{"compound": "molybdenum", "space_group": "Im-3m", "system": "(100) cleavage through a layer of substitutional Hf on Mo sites, 2.52 Hf per nm² or 1 per 4 primitive cells of the plane, neutral cell, cut between atomic planes 1.58 Å apart", "method": "r2SCAN meta-GGA", "remark": "not checked against measurements; r2SCAN probably overstates the clean faces' magnetism", "relaxed W_sep (total for the two surfaces) [J/m²]": 6.55}